At the r²SCAN level, an O vacancy with added H near the interface of amorphous HfO2 on amorphous Al2O3 (0.9 Å into the amorphous Al2O3 from interface 1) (remark: one site in one model; a metastable level in HSE06; the passivant doesn't stay bonded at the defect; a nearby site is lower; a lower state of another sort isn't counted; includes a wider rearrangement of the stack; its depth differs with its charge; the same calculation in HSE06 missed its lab check) shows a +3/+2 trap level above the valence band edge of amorphous HfO$_2$ of 3.07 eV.

At the HSE level, Sc replacing Hf near the interface of an amorphous HfO$_2$ layer on amorphous SiO$_2$ (0.0 Å from interface 2 in a-HfO$_2$, coordinated by 7 O) (remark: one site in one model; a metastable level; the glass itself may hold the carrier; involves a charge at which the stack's own anions bond to each other; this method missed its lab check) shows a +1/0 trap level above the valence band edge of amorphous HfO$_2$ of 0.86 eV, a (+1/0) charge transition level below the CBM of amorphous HfO$_2$ of 4.70 eV, a +1/0 trap level above the valence band edge of amorphous SiO$_2$ of 1.32 eV and a (+1/0) charge transition level below the CBM of amorphous SiO$_2$ of 6.15 eV.